Relaxed structures from a DFT study of Zn on Ga's site at the Ga core of the 30° Shockley partial in GaSb (F-43m)

They can include metastable forms and reference structures, such as a clean host or a free molecule. Learned potentials proposed many of the starting structures, and made any amorphous part.

The defect in the dipole's cell (Ga287Sb288Zn), relaxed in r2SCAN:
576
Lattice="23.1983 -21.2788 1.0439 21.9976 21.2788 -0.9209 0 0 17.3492" pbc="T T T"
Sb 13.516 10.188 -0.392
Ga 16.041 11.068 -0.252
Ga 31.075 11.064 -0.312
Sb 18.605 6.639 -0.2
Sb 26.131 6.622 -0.165
Ga 21.115 7.514 -0.165
Ga 28.627 7.501 -0.222
Sb 21.084 10.17 -0.18
Sb 28.592 10.154 -0.228
Ga 23.591 11.047 -0.175
Sb 16.059 13.73 -0.222
Ga 26.09 14.588 -0.167
Sb 23.71 3.083 -0.079
Ga 18.673 3.985 -0.127
Ga 26.205 3.968 -0.105
Sb 23.59 13.705 -0.137
Ga 18.581 14.605 -0.15
Sb 26.119 17.245 -0.087
Sb 18.644 17.265 -0.058
Ga 21.165 18.15 -0.032
Sb 14.018 -0.48 0.149
Ga 23.832 0.43 0.052
Ga 16.461 0.452 0.058
Ga 14.036 -3.143 0.305
Ga 29.067 -3.102 0.261
Sb 34.248 -3.862 0.409
Ga 11.609 -6.827 0.502
Ga 34.193 -6.528 0.521
Sb 11.627 -4.213 0.508
Sb 9.078 -7.582 0.64
Ga 6.606 -3.13 0.771
Zn 36.761 -3.034 0.915
Sb 6.649 -0.451 0.933
Ga 4.212 0.482 1.046
Sb 44.59 -0.46 1.182
Ga 42.108 0.435 1.251
Sb 4.565 3.123 1.305
Ga 7.121 3.993 1.373
Sb 36.948 -0.435 1.451
Sb 7.18 6.654 1.477
Ga 37.319 4.054 1.628
Sb 37.356 6.694 1.666
Ga 9.717 7.508 1.69
Ga 12.257 11.119 1.746
Sb 12.36 3.048 1.83
Sb 34.832 3.224 1.834
Ga 32.363 7.561 1.802
Sb 32.342 10.201 1.828
Ga 14.866 3.98 1.947
Sb 14.811 6.64 1.859
Sb 29.889 6.631 1.937
Sb 17.309 10.18 1.929
Ga 27.341 11.036 1.949
Sb 10.366 -0.673 2.004
Ga 29.955 3.974 2.006
Sb 22.374 6.625 2.012
Ga 17.329 7.522 1.953
Ga 24.876 7.503 2.004
Sb 24.842 10.158 1.99
Ga 19.824 11.058 1.985
Sb 19.835 13.717 2.021
Sb 27.33 13.688 1.982
Ga 22.345 14.597 2.042
Sb 32.541 -0.44 2.134
Sb 19.943 3.092 2.066
Sb 27.467 3.084 2.066
Ga 22.446 3.971 2.077
Sb 22.398 17.256 2.13
Ga 24.904 18.151 2.108
Sb 25.134 -0.455 2.211
Ga 20.098 0.443 2.242
Ga 27.629 0.429 2.167
Ga 22.759 -17.269 2.35
Sb 17.609 -0.448 2.288
Ga 12.735 0.441 2.262
Sb 20.259 -18.173 2.387
Sb 22.833 -14.612 2.433
Ga 25.343 -13.725 2.442
Ga 22.831 -6.641 2.44
Sb 22.77 -3.986 2.37
Ga 17.754 -3.102 2.396
Ga 25.274 -3.108 2.373
Ga 17.849 -13.708 2.5
Sb 17.854 -11.057 2.525
Sb 25.368 -11.067 2.474
Ga 20.352 -10.176 2.476
Ga 27.883 -10.186 2.518
Sb 20.329 -7.522 2.457
Sb 27.877 -7.527 2.492
Ga 15.314 -6.662 2.538
Sb 15.272 -4.006 2.483
Sb 30.35 -3.978 2.476
Ga 32.868 -3.072 2.492
Ga 30.394 -6.637 2.568
Ga 10.336 -3.262 2.614
Ga 34.842 0.705 2.645
Sb 32.944 -11.091 2.681
Ga 12.85 -10.222 2.664
Sb 12.834 -7.579 2.695
Sb 35.482 -7.482 2.72
Ga 7.824 -6.714 2.826
Sb 7.841 -4.071 2.885
Ga 38.016 -6.616 2.987
Sb 38.053 -3.965 3.032
Ga 8.11 0.455 2.993
Ga 40.587 -3.143 3.176
Sb 3.048 -0.458 3.218
Ga 0.572 0.454 3.286
Sb 40.882 -0.48 3.409
Ga 38.416 0.405 3.509
Sb 8.431 3.071 3.527
Sb 38.542 3.092 3.746
Ga 10.998 3.889 3.921
Sb 10.995 6.579 3.891
Ga 36.113 7.559 3.853
Sb 13.516 10.187 3.943
Ga 33.63 4.171 3.994
Sb 33.591 6.778 3.986
Ga 13.514 7.508 4.001
Ga 31.094 11.053 4.022
Sb 18.598 6.632 4.138
Ga 28.637 7.514 4.111
Sb 28.598 10.166 4.107
Ga 16.04 11.064 4.089
Sb 16.059 13.727 4.118
Sb 16.151 3.092 4.16
Sb 31.213 3.086 4.16
Ga 18.666 3.975 4.214
Ga 26.209 3.967 4.229
Sb 26.142 6.623 4.169
Ga 21.11 7.51 4.173
Sb 21.085 10.168 4.154
Ga 23.593 11.049 4.162
Sb 23.602 13.708 4.197
Ga 18.58 14.598 4.197
Ga 26.106 14.594 4.168
Sb 26.156 17.255 4.245
Ga 31.288 0.402 4.305
Sb 23.715 3.086 4.255
Sb 18.645 17.258 4.296
Ga 21.159 18.15 4.317
Sb 28.813 -0.457 4.391
Sb 21.395 -0.45 4.396
Ga 16.293 0.447 4.427
Ga 23.882 0.434 4.372
Sb 23.997 -18.161 4.512
Ga 26.518 -17.26 4.525
Ga 21.51 -3.103 4.529
Sb 13.791 -0.475 4.544
Ga 19.021 -17.27 4.573
Sb 26.595 -14.603 4.614
Ga 21.584 -13.723 4.61
Sb 21.6 -11.065 4.642
Ga 24.106 -10.182 4.638
Sb 24.089 -7.526 4.619
Ga 26.6 -6.65 4.645
Ga 19.077 -6.644 4.628
Sb 19.018 -3.991 4.562
Sb 26.542 -3.995 4.567
Ga 14.009 -3.124 4.646
Ga 29.05 -3.104 4.605
Sb 19.086 -14.612 4.65
Ga 29.119 -13.721 4.679
Sb 29.158 -11.057 4.701
Ga 16.605 -10.182 4.705
Sb 16.583 -7.532 4.692
Sb 34.258 -3.873 4.748
Sb 14.12 -11.086 4.8
Ga 31.684 -10.172 4.821
Sb 31.703 -7.496 4.763
Ga 11.547 -6.652 4.848
Ga 34.226 -6.556 4.854
Sb 11.522 -3.981 4.861
Sb 9.072 -7.576 4.977
Ga 6.667 -3.143 5.101
Ga 36.847 -3.095 5.223
Sb 6.915 -0.476 5.21
Ga 34.902 0.698 5.162
Ga 4.415 0.454 5.336
Sb 44.509 -0.459 5.556
Ga 42.027 0.445 5.635
Sb 4.594 3.112 5.631
Sb 37.185 -0.469 5.696
Ga 7.136 3.984 5.691
Sb 7.191 6.648 5.802
Ga 37.344 4.062 5.924
Sb 37.365 6.699 6.001
Ga 9.723 7.505 6.02
Sb 34.877 3.193 6.082
Ga 12.258 11.106 6.085
Sb 12.32 3.028 6.186
Sb 14.798 6.622 6.202
Ga 32.355 7.574 6.188
Sb 32.339 10.21 6.188
Ga 14.846 3.956 6.292
Ga 29.944 3.98 6.306
Sb 22.377 6.625 6.346
Sb 29.882 6.636 6.277
Ga 17.321 7.506 6.292
Ga 24.879 7.501 6.336
Sb 17.309 10.167 6.265
Sb 24.841 10.155 6.326
Ga 19.825 11.046 6.321
Ga 27.34 11.031 6.288
Sb 27.326 13.682 6.326
Sb 32.753 -0.382 6.411
Sb 19.949 3.092 6.4
Sb 27.459 3.086 6.407
Ga 22.45 3.971 6.413
Sb 19.845 13.706 6.356
Ga 22.354 14.594 6.374
Ga 24.919 18.157 6.433
Ga 20.125 0.442 6.537
Ga 27.58 0.431 6.55
Sb 22.415 17.253 6.459
Sb 17.643 -0.453 6.558
Sb 25.099 -0.458 6.577
Sb 20.247 -18.167 6.73
Ga 22.753 -17.265 6.692
Sb 22.765 -3.988 6.714
Ga 17.755 -3.106 6.719
Ga 25.268 -3.11 6.715
Sb 22.828 -14.608 6.773
Ga 17.856 -13.706 6.832
Ga 25.338 -13.715 6.782
Sb 25.371 -11.058 6.811
Ga 20.353 -10.175 6.816
Sb 20.327 -7.522 6.802
Sb 27.89 -7.515 6.827
Ga 22.828 -6.643 6.782
Sb 15.275 -4.011 6.802
Sb 30.382 -3.956 6.803
Ga 32.903 -3.021 6.836
Ga 12.567 0.424 6.763
Sb 17.856 -11.056 6.866
Ga 27.889 -10.176 6.858
Ga 15.32 -6.665 6.863
Ga 30.411 -6.622 6.903
Sb 32.945 -11.094 7.017
Ga 12.85 -10.225 6.967
Sb 12.838 -7.583 6.96
Sb 35.473 -7.495 7.072
Ga 10.306 -3.258 7.139
Ga 7.819 -6.725 7.17
Ga 38.005 -6.648 7.328
Sb 7.817 -4.085 7.258
Sb 38.046 -3.984 7.439
Ga 40.588 -3.118 7.514
Sb 3.107 -0.451 7.48
Ga 7.937 0.482 7.498
Ga 0.629 0.457 7.565
Sb 10.289 -0.666 7.752
Sb 40.764 -0.453 7.801
Ga 38.27 0.476 7.949
Sb 8.393 3.093 7.884
Sb 38.509 3.137 8.093
Sb 10.984 6.585 8.233
Ga 36.11 7.563 8.189
Ga 10.976 3.9 8.271
Ga 33.647 4.003 8.303
Sb 33.626 6.662 8.31
Ga 13.509 7.506 8.34
Sb 13.516 10.183 8.282
Sb 28.592 10.154 8.447
Ga 16.043 11.054 8.422
Ga 31.075 11.064 8.364
Sb 16.169 3.089 8.495
Sb 31.179 3.115 8.486
Ga 18.673 3.983 8.548
Sb 18.606 6.636 8.474
Sb 26.13 6.622 8.509
Ga 21.116 7.511 8.509
Ga 28.626 7.501 8.453
Sb 21.087 10.166 8.494
Ga 23.593 11.045 8.5
Sb 16.07 13.717 8.451
Sb 23.594 13.703 8.537
Ga 18.592 14.595 8.525
Ga 26.093 14.587 8.507
Ga 31.413 0.47 8.555
Sb 23.71 3.084 8.596
Ga 26.205 3.968 8.569
Sb 26.123 17.244 8.587
Sb 18.66 17.255 8.618
Ga 21.18 18.152 8.644
Sb 21.34 -0.45 8.747
Sb 28.916 -0.449 8.689
Ga 23.831 0.43 8.726
Ga 16.461 0.451 8.733
Sb 24.01 -18.16 8.841
Sb 14.018 -0.481 8.824
Ga 19.015 -17.271 8.919
Ga 26.53 -17.262 8.85
Sb 26.601 -14.605 8.942
Sb 19.001 -3.987 8.901
Sb 26.557 -3.985 8.9
Ga 21.495 -3.103 8.867
Ga 29.072 -3.1 8.936
Sb 19.079 -14.612 8.991
Ga 21.58 -13.724 8.951
Ga 29.127 -13.732 9.009
Sb 21.604 -11.066 8.98
Sb 29.159 -11.065 9.036
Ga 16.593 -10.186 9.043
Ga 24.11 -10.18 8.977
Sb 16.566 -7.533 9.033
Sb 24.098 -7.523 8.955
Ga 19.061 -6.643 8.968
Ga 26.61 -6.643 8.98
Ga 14.036 -3.143 8.98
Sb 14.096 -11.066 9.138
Sb 31.695 -7.5 9.104
Sb 34.228 -3.877 9.104
Ga 31.683 -10.177 9.159
Ga 11.609 -6.827 9.177
Ga 34.216 -6.563 9.204
Sb 11.627 -4.213 9.183
Sb 9.078 -7.582 9.315
Ga 6.609 -3.13 9.445
Ga 36.776 -3.044 9.6
Sb 6.65 -0.451 9.608
Ga 4.213 0.482 9.722
Sb 44.595 -0.459 9.857
Ga 42.115 0.442 9.927
Sb 4.566 3.123 9.98
Ga 7.121 3.992 10.048
Sb 36.939 -0.399 10.096
Sb 7.18 6.653 10.152
Ga 37.318 4.048 10.304
Sb 37.355 6.688 10.34
Ga 9.716 7.505 10.364
Ga 12.258 11.102 10.425
Sb 12.36 3.047 10.504
Sb 34.834 3.209 10.507
Sb 14.811 6.638 10.535
Ga 32.363 7.56 10.478
Sb 32.341 10.2 10.504
Ga 14.866 3.979 10.622
Sb 29.888 6.63 10.613
Ga 17.33 7.516 10.627
Sb 17.312 10.174 10.604
Ga 27.341 11.036 10.624
Sb 10.367 -0.673 10.679
Sb 19.943 3.092 10.741
Sb 27.466 3.085 10.741
Ga 29.953 3.974 10.682
Sb 22.374 6.625 10.688
Ga 24.876 7.503 10.679
Sb 24.842 10.157 10.666
Ga 19.827 11.053 10.659
Sb 19.841 13.712 10.698
Sb 27.331 13.688 10.657
Ga 22.35 14.596 10.716
Sb 32.523 -0.444 10.808
Ga 27.627 0.43 10.843
Ga 22.445 3.97 10.752
Sb 22.405 17.254 10.806
Ga 24.909 18.151 10.783
Sb 25.132 -0.455 10.885
Ga 12.735 0.44 10.937
Ga 20.097 0.442 10.917
Ga 22.763 -17.267 11.025
Sb 22.768 -3.987 11.043
Ga 25.271 -3.108 11.045
Sb 17.609 -0.448 10.963
Sb 20.261 -18.17 11.063
Sb 22.833 -14.611 11.108
Ga 25.343 -13.725 11.116
Sb 25.369 -11.066 11.148
Ga 20.351 -10.178 11.15
Sb 20.328 -7.524 11.132
Ga 22.83 -6.642 11.114
Sb 30.355 -3.98 11.149
Ga 17.753 -3.102 11.07
Ga 17.848 -13.712 11.175
Sb 17.853 -11.061 11.199
Ga 27.885 -10.185 11.193
Sb 27.879 -7.527 11.166
Ga 15.313 -6.662 11.213
Ga 30.396 -6.64 11.248
Sb 15.272 -4.007 11.158
Ga 32.871 -3.062 11.211
Ga 12.849 -10.222 11.339
Ga 10.337 -3.262 11.29
Sb 32.942 -11.095 11.358
Sb 12.834 -7.579 11.37
Sb 35.477 -7.499 11.411
Ga 34.813 0.695 11.351
Ga 7.825 -6.714 11.501
Sb 7.841 -4.07 11.56
Ga 38.013 -6.655 11.653
Sb 38.063 -3.993 11.742
Ga 8.11 0.455 11.668
Ga 40.611 -3.133 11.84
Sb 3.048 -0.458 11.894
Ga 0.572 0.454 11.964
Sb 40.887 -0.476 12.083
Ga 38.415 0.382 12.206
Sb 8.431 3.071 12.203
Sb 38.538 3.078 12.419
Ga 36.112 7.556 12.527
Ga 10.998 3.888 12.596
Sb 10.994 6.578 12.566
Sb 13.516 10.183 12.623
Ga 33.63 4.16 12.668
Sb 33.591 6.77 12.659
Ga 13.514 7.506 12.677
Ga 31.093 11.054 12.697
Sb 16.151 3.092 12.835
Sb 31.211 3.083 12.835
Sb 18.598 6.632 12.815
Sb 26.142 6.623 12.844
Ga 21.109 7.51 12.848
Ga 28.637 7.514 12.787
Sb 21.085 10.167 12.831
Sb 28.598 10.166 12.783
Ga 23.592 11.049 12.837
Ga 16.04 11.06 12.758
Sb 16.06 13.721 12.792
Ga 26.106 14.594 12.843
Sb 23.715 3.086 12.931
Ga 18.666 3.975 12.889
Ga 26.208 3.967 12.905
Sb 23.602 13.708 12.873
Ga 18.58 14.598 12.867
Sb 26.156 17.255 12.921
Ga 23.882 0.434 13.048
Ga 31.283 0.399 12.991
Sb 18.643 17.256 12.97
Ga 21.156 18.149 12.986
Sb 21.395 -0.45 13.071
Sb 28.808 -0.46 13.066
Ga 16.293 0.447 13.102
Sb 23.997 -18.161 13.188
Ga 26.518 -17.26 13.2
Sb 19.018 -3.991 13.236
Sb 26.538 -3.997 13.237
Ga 21.51 -3.103 13.203
Sb 13.791 -0.475 13.219
Ga 19.018 -17.277 13.251
Sb 19.083 -14.618 13.325
Sb 26.595 -14.604 13.289
Ga 21.582 -13.726 13.285
Sb 21.598 -11.068 13.316
Ga 24.105 -10.184 13.313
Sb 24.087 -7.528 13.292
Ga 26.598 -6.652 13.319
Ga 19.076 -6.645 13.302
Ga 14.009 -3.124 13.321
Ga 29.045 -3.107 13.279
Ga 29.119 -13.722 13.354
Sb 29.157 -11.059 13.376
Ga 16.605 -10.184 13.379
Sb 16.583 -7.533 13.367
Sb 31.7 -7.5 13.442
Sb 34.249 -3.877 13.449
Sb 14.119 -11.088 13.474
Ga 31.683 -10.175 13.499
Ga 11.546 -6.651 13.523
Ga 34.224 -6.562 13.545
Sb 11.522 -3.981 13.536
Sb 9.072 -7.576 13.652
Ga 6.667 -3.142 13.777
Ga 36.836 -3.107 13.934
Sb 6.915 -0.476 13.885
Ga 34.9 0.679 13.866
Ga 4.414 0.454 14.012
Sb 44.504 -0.46 14.23
Ga 42.02 0.441 14.326
Sb 4.593 3.111 14.306
Sb 37.186 -0.479 14.395
Ga 7.135 3.984 14.366
Sb 7.191 6.647 14.477
Ga 37.343 4.054 14.6
Sb 37.363 6.693 14.674
Ga 9.723 7.505 14.695
Sb 34.875 3.185 14.759
Ga 12.255 11.112 14.762
Sb 12.32 3.029 14.861
Sb 14.797 6.623 14.878
Ga 32.356 7.572 14.86
Sb 17.305 10.172 14.941
Sb 32.34 10.209 14.861
Ga 14.846 3.956 14.967
Ga 29.944 3.979 14.982
Sb 22.377 6.626 15.022
Sb 29.882 6.635 14.951
Ga 17.319 7.511 14.967
Ga 24.879 7.502 15.011
Sb 24.84 10.156 15.002
Ga 27.339 11.031 14.963
Ga 19.822 11.051 14.996
Sb 19.839 13.709 15.033
Sb 27.325 13.682 15.001
Ga 22.349 14.595 15.048
Sb 32.743 -0.404 15.089
Sb 19.949 3.093 15.076
Sb 27.459 3.084 15.081
Ga 22.45 3.971 15.088
Sb 22.408 17.254 15.134
Ga 24.914 18.156 15.107
Sb 17.644 -0.453 15.233
Ga 20.125 0.443 15.213
Ga 27.581 0.429 15.228
Sb 25.099 -0.458 15.252
Sb 20.245 -18.17 15.408
Ga 22.75 -17.267 15.368
Sb 22.826 -14.61 15.448
Sb 22.765 -3.989 15.387
Ga 17.756 -3.106 15.394
Ga 25.268 -3.111 15.389
Ga 12.567 0.424 15.438
Ga 17.855 -13.709 15.507
Ga 25.336 -13.718 15.456
Sb 17.855 -11.058 15.54
Sb 25.368 -11.06 15.485
Ga 20.352 -10.177 15.491
Ga 27.885 -10.179 15.533
Sb 20.326 -7.523 15.476
Sb 27.884 -7.519 15.501
Ga 15.32 -6.665 15.537
Ga 22.828 -6.644 15.457
Sb 15.276 -4.011 15.477
Sb 30.365 -3.962 15.472
Ga 12.85 -10.225 15.64
Sb 12.838 -7.584 15.634
Ga 30.403 -6.626 15.581
Ga 32.886 -3.047 15.551
Sb 32.944 -11.096 15.694
Sb 35.475 -7.492 15.757
Ga 7.818 -6.725 15.845
Ga 10.306 -3.258 15.814
Sb 7.817 -4.085 15.934
Ga 38.009 -6.628 15.991
Sb 38.02 -3.987 16.142
Ga 40.553 -3.135 16.178
Sb 3.104 -0.451 16.154
Ga 0.626 0.454 16.24
Ga 7.937 0.482 16.173
Sb 10.289 -0.665 16.427
Sb 40.745 -0.463 16.48
Sb 8.392 3.094 16.559
Ga 38.252 0.478 16.671
Sb 38.512 3.141 16.769
Ga 10.976 3.901 16.946
Sb 10.984 6.586 16.908
Ga 36.111 7.563 16.862
Ga 33.646 4.006 16.978
Sb 33.626 6.664 16.982
Ga 13.508 7.511 17.015
Ga 31.42 0.467 17.237
Sb 16.169 3.09 17.17
Sb 31.18 3.112 17.16
Sb 21.34 -0.45 17.421
Sb 28.92 -0.45 17.365
Sb 24.007 -18.163 17.516
Ga 26.527 -17.264 17.525
Ga 21.497 -3.103 17.542
Ga 19.014 -17.267 17.596
Sb 26.599 -14.608 17.617
Ga 21.58 -13.722 17.626
Sb 24.097 -7.523 17.63
Ga 19.062 -6.643 17.642
Sb 19.002 -3.987 17.576
Sb 26.553 -3.986 17.574
Sb 19.081 -14.609 17.667
Ga 29.124 -13.735 17.684
Sb 21.604 -11.065 17.654
Sb 29.155 -11.07 17.711
Ga 16.594 -10.186 17.717
Ga 24.109 -10.18 17.652
Sb 16.566 -7.533 17.707
Ga 26.608 -6.643 17.655
Sb 14.096 -11.066 17.811
Ga 31.677 -10.18 17.833
Sb 31.69 -7.508 17.777
